r²SCAN run on Ag2ZnInS4 (I-4) finished: mean imaginary part of the interband dielectric function from 800 to 2500 nm = 4.7
r²SCAN+U run on MgTaV2O6 (P1) finished: effective mass mn* for electrons 17° away from [01−1] = 9.9 m0, effective electron mass at 17° to the c direction = 28 m0
r²SCAN+rVV10 run on cadmium selenide (CdSe) (I4/m) finished: computed direct band gap = 1.19 eV [lab value: CdSe (P63mc): band gap = 1.7 eV (300 K)]
r²SCAN run on Fe2AlGe (Pm-3m) finished: electronic DOS at the Fermi energy = 0.38 per eV per atom
r²SCAN+rVV10 run on K2BaI4 (C2/m) finished: me* = 0.79 m0
r²SCAN run on K3Ca3IO8 (R-3m) finished: effective mass of holes in the a–b plane = 2.0 m0, m*h,∥c = 3.7 m0
r²SCAN run on FeCo (Amm2) finished: average QTAIM charge of Fe = 0.17 e, average QTAIM charge of Co = -0.17 e
r²SCAN run on SrMnS2 (P21/c) finished: heat of formation = -1.76 eV per atom
r²SCAN run on La2CuRhO6 (R-3) finished: heat of formation = -2.32 eV per atom
r²SCAN run on La2Pd3Si2 (C2/m) finished: elastic tensor component C44 = 35.7 GPa, elastic tensor component C55 = 29.2 GPa, elastic tensor component C66 = 28.6 GPa, elastic tensor component C15 = -4.5 GPa, elastic tensor component C25 = -15.3 GPa, elastic tensor component C35 = 6.3 GPa
r²SCAN+U run on CrSn2V3(PO4)6 (P1) finished: valence-band effective DOS at 300 K = 1e+21 cm^-3, VB1–VB2 splitting in the spin channel of the VBM = 0.00 eV, E_VBM − E_VBM(opposite spin) = 1.39 eV
HSE06 run on Sr6La2Al5Ta3O24 (R-3m) finished: computed band gap with SOC = 4.96 eV
r²SCAN run on Pt6GaSi (I-42m) finished: heat of formation = -0.50 eV per atom
r²SCAN run on Ti5Co4Rh (P4/mmm) finished: plasma frequency ωp = 3.30 eV, vF,rms = 3.14 ×10⁵ m/s, interconnect figure of merit ρλ = 15.0 ×10⁻¹⁶ Ω m², ωp,min = 1.53 eV, maximum plasma energy ħω_p = 3.89 eV, ρλ product along the best axis = 10.9 ×10⁻¹⁶ Ω m²
r²SCAN run on VPtAl2 (P4/mmm) finished: modulus of rigidity (G) = 80.1 GPa, elastic modulus = 206 GPa, negative ratio of transverse to axial strain = 0.29, density = 8.61 g/cc, bulk modulus (K) = 158 GPa, universal anisotropy index A^U = 1.9
r²SCAN+rVV10 run on antifluorite (NH4)2ReBr6 finished: E above hull = 0.0 meV per atom, cohesive energy Ec = 3.23 eV per atom, density = 4.23 g/cc, spin-orbit-corrected formation energy per atom = -0.567 eV per atom